Compound & Method & Remark & Result \\
\hline
amorphous 76.5SnO2–13In2O3–10.5Ga2O3 (mol%) & r2SCAN+rVV10 & a learned potential made the glass & Cahill-Pohl minimum thermal conductivity at 300 K 1.0 W/(m K); Cahill-Pohl minimum thermal conductivity at high temperature 1.1 W/(m K); longitudinal speed of sound 5.43 km/s; transverse speed of sound 2.82 km/s \\
amorphous Fe65Zr15B11C9 & r2SCAN meta-GGA & a learned potential made the glass & harmonic heat capacity (100 K) 0.224 J/(g K); harmonic heat capacity (150 K) 0.310 J/(g K); harmonic heat capacity (200 K) 0.362 J/(g K); harmonic heat capacity (250 K) 0.395 J/(g K); harmonic heat capacity (300 K) 0.416 J/(g K); harmonic heat capacity (400 K) 0.441 J/(g K) \\
amorphous Hf0.6La0.4O1.377N0.282 & r2SCAN+rVV10 & a learned potential made the glass & harmonic heat capacity (500 K) 0.320 J/(g K); harmonic heat capacity (600 K) 0.329 J/(g K) \\
amorphous 31.6Ta2O5–52.6HfO2–15.8SiO2 (mol%) & r2SCAN+rVV10 & a learned potential made the glass; this method failed its lab check; its conductivities tend to be low & Allen-Feldman thermal conductivity at 300 K 0.660 W/(m K); thermal diffusivity at 300 K 0.297 mm²/s \\
amorphous 35.1Y2O3–25.4Sc2O3–14.9La2O3–24.6ZrO2 (mol%) & r2SCAN with HSE06's shift & a learned potential made the glass & theoretical Tauc gap 5.349 eV; refractive index at 633 nm 2.060 \\
amorphous Sb39Ge5Se56 & r2SCAN+rVV10 & a learned potential made the glass; its conductivities tend to be high & Cahill-Pohl minimum thermal conductivity at 300 K 0.26 W/(m K); Cahill-Pohl minimum thermal conductivity at high temperature 0.27 W/(m K); longitudinal speed of sound 2.27 km/s; transverse speed of sound 1.21 km/s \\
amorphous Al56Hf44 oxynitride with 45% N & r2SCAN+rVV10 & a learned potential made the glass & electronic dielectric constant 4.62; static dielectric constant 16.2 \\
amorphous 29Al2O3–38.7TiO2–32.3HfO2 (mol%) & r2SCAN+rVV10 & a learned potential made the glass & density 5.24 g/cm³ \\